According to r2SCAN+rVV10, orthorhombic AgBi₂CuSe₄ (space group No. 31) has a calculated bandgap energy of 0.66 eV.